[GGA-PBE] ThCr2Si2-type BaFe2As2, (100) face, t_film = 5.9 Å (remark: doubtful): average DOS within approximately ±0.2 eV of the Fermi level = 1.341 states/eV per atom
[GGA-PBEsol] Ba2PdO3 (space group Immm), (100) face, t_film = 3.9 Å: electron affinity = 0.86 eV
[GGA-PBE] delta′-NbN (space group P63/mmc), neutral H interstitial, 36-atom cell: greatest distance moved by any host atom = 0.056 angstrom
[GGA-PBEsol] Al6As5Sb (space group P3m1), neutral As_{i} center, supercell size: 36 atoms: computed maximum gap around the Fermi energy = 0.210 eV, computed energy gap between occupied and unoccupied states = 0.000 eV